DFT results

BiSbCl (C2/m) by r2SCAN+rVV10 -> E_form -0.53 eV per atom
MnAu6 intermetallic (P4/mmm) by r²SCAN -> E_form -0.07 eV per atom
Nb2Ni9Au intermetallic (P4/mmm) by r²SCAN -> unscreened Drude plasma energy 2.74 eV, lowest of the three principal unscreened plasma energies 1.73 eV, energy of the lowest plasmon mode 14.74 eV, localized surface plasmon resonance quality factor −ε1/ε2 at 633 nm 0.12, opaque-surface solar absorptance α_sol 34 %, fraction of daylight transmitted by a 10-nm-thick film 12 %
lithium silver fluoride Li2AgF6 (P4_2/mnm) by r²SCAN -> electron effective mass along the c axis 20 m_e
β-Mn-type Mo3Re2C by r²SCAN -> molybdenum 4d density of states at the Fermi energy per eV per molybdenum atom 0.93, rhenium 5d density of states at the Fermi energy per eV per rhenium atom 0.80, carbon 2p density of states at the Fermi energy per eV per carbon atom 0.11
TiNb2Sn intermetallic (P4_2/mmc) by r²SCAN -> imaginary dielectric function ε2 (interband only) at 0.5 eV 82, imaginary dielectric function ε2 (interband only) at 0.75 eV 50, imaginary dielectric function ε2 (interband only) at 1 eV 38, imaginary dielectric function ε2 (interband only) at 1.25 eV 32, imaginary dielectric function ε2 (interband only) at 1.5 eV 29, imaginary dielectric function ε2 (interband only) at 2 eV 23
Sc12NiIn3 intermetallic (P4/mmm) by r²SCAN -> plasma energy 1.79 eV, r.m.s. Fermi speed 1.77 ×10⁵ m/s, ρλ 31.4 ×10⁻¹⁶ Ω m², ωp,min 1.70 eV, largest principal plasma frequency 1.95 eV, resistivity–mean free path product along the best axis 28.6 ×10⁻¹⁶ Ω m²
RbAsP2O8 (P-3) by HSE06 -> calculated Eg 5.48 eV
Rb2KSbSe4 (I-42m) by r2SCAN+rVV10 -> mean net atomic charge of Rb from Bader analysis 0.80 e, mean net atomic charge of K from Bader analysis 0.81 e, mean net atomic charge of Sb from Bader analysis 1.17 e, mean net atomic charge of Se from Bader analysis -0.90 e
Sr2Pt6BP (R-3m) by r²SCAN -> interband ε2 averaged over 800–2500 nm 41
BaAg(SeO3)2 (C2/c) by r²SCAN -> B/G ratio 2.62, speed of sound (longitudinal) 3.51 km/s, S-wave velocity VS 1.76 km/s, average acoustic velocity 1.98 km/s, Debye temp. 226 K, minimum lattice thermal conductivity 0.58 W m⁻¹ K⁻¹
Sc5Bi2As2 (Cmce) by r²SCAN -> first-neighbor distance r(Sc–As) 2.74 Å, first-neighbor distance r(Sc–Bi) 2.93 Å
Ca2PtBi intermetallic (P4/mmm) by r2SCAN+rVV10 -> ε′(633 nm) -5.5, imaginary part of the relative permittivity at 633 nm 12
gadolinium platinum aluminum germanide Gd2PtAl4Ge2 (I4/mmm) by r²SCAN -> unsigned on-site spin magnetic moment (Gd, w/ SOC) 7.12 μ_B
CaCdSn intermetallic (P-62m) by r²SCAN -> localized surface plasmon resonance quality factor −ε1/ε2 at 633 nm 0.03, opaque-surface solar absorptance α_sol 43 %, fraction of daylight transmitted by a 10-nm-thick film 15 %, width of the hyperbolic region 0.00 eV, interband ε2 averaged over 800–2500 nm 13
NiRu4Al5 intermetallic (P4/mmm) by r²SCAN -> width of the hyperbolic region 0.00 eV, interband ε2 averaged over 800–2500 nm 21
K2Ag3Br8 (C2/m) by r2SCAN+rVV10 -> average QTAIM atomic volume of K 22.3 Å³, average QTAIM atomic volume of Ag 19.1 Å³, average QTAIM atomic volume of Br 37.3 Å³
C6H14ClNO5 (P21) by r2SCAN+rVV10 -> E_form -0.57 eV per atom
lanthanum tantalum selenide LaTaSe3 (C2/m) by r²SCAN -> N(EF) including spin-orbit coupling 0.33 per eV per atom
Sc2AgAu intermetallic (P4/mmm) by r²SCAN -> N(EF) including spin-orbit coupling 0.68 per eV per atom
YMg14Hf (Amm2) by r²SCAN -> distance between nearest magnesium atoms 3.13 Å, first-neighbor distance r(Mg–Hf) 3.15 Å, first-neighbor distance r(Y–Hf) 3.21 Å
Sn3PoSe8 (R-3m) by r2SCAN+rVV10 -> first-neighbor distance r(Sn–Se) 2.72 Å, first-neighbor distance r(Po–Se) 2.85 Å
yttrium magnesium germanide Y6Mg23Ge (Fm-3m) by r²SCAN -> single-crystal elastic constant C11 60.9 GPa, single-crystal elastic constant C12 35.9 GPa, single-crystal elastic constant C44 37.8 GPa
C14H18Cl4MoN2 (C2/m) by HSE06 -> calculated minimum direct band gap 1.78 eV